Computed values

Q: What does r2SCAN meta-GGA give for Al1 As1 Ga1 In2 P3 (Cm)?
A: The calculated energy band gap is 1.29 eV.

Q: What does HSE06@PBE give for PbGe2SiS5 (Cm)?
A: The calculated energy band gap is 1.20 eV.

Q: What does vdW-DF-C09 give for O6 Sn1 Sr2 Ti1 (I4/m) (+2% uniaxial strain along [110])?
A: The calculated energy band gap is 2.81 eV.

Task: estimate the HSE06 hybrid DFT result for a two-dimensional structure of Se6 Ti1 Zr2 (remark: doubtful: the step to a band edge, which was taken from another method's bands, may not hold here).
Answer: calculated energy band gap 0.55 eV